DFT results

NbMoGe4 [C2/m], (110) facet, 9.3 Å film / r2SCAN / electron work function: 4.85 eV
ScCoGe, (10-10) thin film, about 11 Å thick (on the ordered crystal's own axes), with Y for the outermost Sc / HSE06 (remark: doubtful) / electron work function: 3.23 eV
Co5Pt4, (110) thin film, about 11 Å thick ({100} on the underlying cubic axes), with Ni for the outermost Co / HSE06 / electron work function: 4.84 eV
La5Ag4 [C2/m], (010) facet, 8.0 Å film / HSE03 / electron work function: 2.88 eV
cubic dicalcium stannide [Fm-3m], (311) facet, 11.3 Å film / r2SCAN / electron work function: 3.14 eV
Zr4ZnGaC2 [P-6m2], (11-20) facet, 4.9 Å film / r2SCAN+SOC / electron work function: 3.25 eV
TaIr2Ga, (100) thin film, about 8 Å thick ({110} on the underlying tetragonal axes), with In for the outermost Ga / r2SCAN / electron work function: 4.75 eV
RuO2 [C2/m], (100) surface, 13.8 Å film / r2SCAN+rVV10 / electron work function: 5.81 eV; vs measured: RuO2 (tetragonal, P42/mnm): work function 5.2 eV